Simulation summary

Task: estimate the DFT-LDA result for Ga2AlSb3 (P3m1).
Answer: calculated smallest direct gap 0.291 eV

Q: What does PET-MAD-S 1.6 (machine-learned potential) give for orthorhombic Ag<sub>2</sub>FBr (Pmmn)?
A: The lowest optical phonon at the zone centre (negative if imaginary) is -29.36 cm⁻¹.

Q: What does GGA-PBE give for trigonal GaAlPSb (P3m1)?
A: The volume is 25 Å³/atom.

Q: What does AM05 give for hexagonal dihafnium sulfide (Hf<sub>2</sub>S) (P6<sub>3</sub>/mmc) ((0001)-plane biaxial strain: -0.8%)?
A: The calculated band gap is 0.0 eV.

Q: What does SevenNet-0 (machine-learned potential) give for orthorhombic TiGe<sub>2</sub>O<sub>6</sub> (C222) (with the lattice vectors of TiSi<sub>2</sub>O<sub>6</sub>) (remark: without LO-TO splitting)?
A: The top optical phonon is 1069 cm-1.

Task: estimate the r2SCAN+rVV10 result for hexagonal boron nitride (BN) (P6<sub>3</sub>/mmc) ((0001)-plane biaxial strain: -1%).
Answer: energy relative to the unstrained cell 6.416 meV/atom and mean in-plane stress, positive in tension -11.85 GPa

Task: estimate the PET-OMat-S (machine-learned potential) result for triclinic Ga<sub>4</sub>PAsSb<sub>2</sub> (P1) (uniaxial strain ε = +2.25% along [100]).
Answer: energy relative to the unstrained cell 3.554 meV/atom and uniaxial stress, positive in tension 1.936 GPa

Task: estimate the SevenNet-0 (machine-learned potential) result for TaSbO5 (Pm) (remark: doubtful).
Answer: volume 14 Å³/atom

Q: What does GGA-PBE give for In₂TiMoO₆ (P4/mmm, tetragonal)?
A: The energy of formation is -1.8 eV/atom.

Task: estimate the GGA-PBEsol result for orthorhombic GeSi<sub>15</sub> (Amm2) ((010)-plane biaxial strain: -1.6%).
Answer: volume 20 Å³/atom

Q: What does GGA-PBEsol give for orthorhombic RbNbWO<sub>6</sub> (Imma)?
A: The calculated band gap is 2.8 eV.

Q: What does GGA-PBE give for tetragonal AlGaP<sub>2</sub> (P-4m2)?
A: The volume is 21 Å³/atom.